Calculated properties

* LaYS2F2 (No. 99): r2SCAN number of electrons in occupied 5d states per La atom 1.5, La 5d-band center vs. VBM (occupied states) -3.65 eV, number of electrons in occupied 4f states per La atom 0.2, La 4f-band center vs. VBM (occupied states) -2.34 eV, number of electrons in occupied 4d states per Y atom 1.4, Y 4d-band center vs. VBM (occupied states) -3.54 eV